At the r2SCAN meta-GGA level, orthorhombic IrNi2Mo (Pnma) (remark: 36% if the elements aren't told apart) shows a fraction of the Wulff shape covered by the predominant {hkl} family of 20 %. According to r2SCAN meta-GGA, rhombohedral Al3VHf2 (R-3m) (remark: 57% if the elements aren't told apart) has a fraction of the Wulff shape covered by the predominant {hkl} family of 33.9 %. According to r2SCAN meta-GGA, tetragonal GaMnV6 (P4/mmm) (remark: 44% if the elements aren't told apart) has a fraction of the Wulff shape covered by the predominant {hkl} family of 31 %. At the r2SCAN meta-GGA level, monoclinic Al7BN8 (Cm) shows a fraction of the Wulff shape covered by the predominant {hkl} family of 28 %. According to r2SCAN meta-GGA, tetragonal Mo2Nb3Ta2 (I4/mmm) (remark: 59% if the elements aren't told apart) has a fraction of the Wulff shape covered by the predominant {hkl} family of 39 %. According to r2SCAN+rVV10, monoclinic Be2ZnTe3 (Cc) has a fraction of the Wulff shape covered by the predominant {hkl} family of 33 % and a Wadell sphericity of the Wulff polyhedron of 0.905. According to r2SCAN meta-GGA, rhombohedral W5Nb2 (R-3m) (remark: 64% if the elements aren't told apart) has a fraction of the Wulff shape covered by the predominant {hkl} family of 35.7 %.